Q: What does r²SCAN+rVV10 give for Na2LiLaBr6 (R3, rhombohedral)?
A: The average Bader volume of Na is 9.6 Å^3, the average Bader volume of Li is 4.1 Å^3, the average Bader volume of La is 21.7 Å^3 and the average Bader volume of Br is 41.9 Å^3.

Q: What does r2SCAN give for Mg2Rh2Ga (P4/mbm, tetragonal)?
A: The spectral width of the indefinite-permittivity range is 0.37 eV and the average interband ε₂ between 800 and 2500 nm is 12.